DFT results

r²SCAN (VASP, relaxed) predicts that P for Si in the film (site 3, with 3 Ti, 1 Ge and 2 Si as neighbours) at a contact of amorphous Ti0.50(Si,Ge)0.50 on Si0.5Ge0.5, sample 17 has an impurity segregation energy from the bulk of -0.92 eV, an electron SBH shift of -0.012 eV and an extra volume due to the impurity atom of -2.34 Å³.
r²SCAN (our DFT code, on VASP's structure) gives the phosphorus dopant replacing silicon at site 1 of atomic plane 4 (coordinated by 4 Si) at the interface between silicon and amorphous Ti0.33Si0.67, sample 3 an impurity segregation energy from the bulk of -0.43 eV and an electron SBH shift of -0.931 eV.
r²SCAN (VASP, unrelaxed, k points: 2) predicts that As for Si in plane 4 (site 1, with 4 Si as neighbours) at a contact of amorphous Ti0.50Si0.50 on Si, sample 14 has an impurity segregation energy from the bulk of -0.24 eV and an electron SBH shift of -0.532 eV.
HSE06 with spin–orbit coupling predicts that the boron dopant replacing silicon at site 1 of atomic plane 4 (coordinated by 4 Si) at the interface between silicon and amorphous Ti0.50Si0.50, sample 5 has an impurity segregation energy from the bulk of -1.14 eV and an electron SBH shift of 0.671 eV.
HSE06 with spin–orbit coupling predicts that S_i in the a-Ti0.50Si0.50 layer of a contact to Si (site 2, coordination 1 Ti + 4 Si, sample 1) has an impurity segregation energy from the bulk of -2.80 eV and an electron SBH shift of 0.069 eV.
r²SCAN (VASP, relaxed, k points: 4, spin orbit: False) gives an amorphous Ti0.50Si0.50 contact on Si (sample 3) with Sb in place of the Si atom at site 4 in the film (adjacent to 7 Ti and 3 Si) an impurity segregation energy from the bulk of 0.59 eV, an electron SBH shift of 0.02 eV and an extra volume due to the impurity atom of 8.75 Å³.
HSE06 with spin–orbit coupling gives sample 2 of silicon contacted by amorphous Ti0.62Si0.38 with the Si atom at site 2 of plane 1 (adjacent to 3 Ti and 4 Si) replaced by Al an impurity segregation energy from the bulk of -1.94 eV and an electron SBH shift of 0.160 eV.
HSE06 with spin–orbit coupling gives the selenium dopant replacing silicon at site 2 of atomic plane 3 (coordinated by 4 Si) at the interface between silicon and amorphous Ti0.50Si0.50, sample 21 an impurity segregation energy from the bulk of -1.51 eV and an electron SBH shift of -0.624 eV.
HSE06 with spin–orbit coupling gives Si-site Ga at the junction of amorphous Ti0.33(Si,Ge)0.67 with Si0.5Ge0.5 (sample no. 3, layer 1, site no. 1, local environment: 1 Ge, 3 Si) an impurity segregation energy from the bulk of -0.44 eV and an electron SBH shift of 0.410 eV.
HSE06 with spin–orbit coupling gives B substituting for Ge in plane 1 at the interface of amorphous Ti0.50(Si,Ge)0.50 on Si0.5Ge0.5 (site 3, with 4 Ti, 2 Ge and 1 Si neighbors, sample 4) an impurity segregation energy from the bulk of -0.67 eV and an electron SBH shift of 0.056 eV.